Calculated properties

crystal, space group, theory, result
Al2YLa2, P4/mbm, DFT (r2SCAN), number of electrons in occupied 3p states per Al atom 2.3; EF-referenced center of mass of the occupied Al 3p partial DOS -1.16 eV
CrMn3Te4, P-3m1, DFT (r2SCAN), bulk resistivity times mean free path along the axis where the product is largest 72.0 ×10⁻¹⁶ Ω m²; spin polarisation of the current -100 %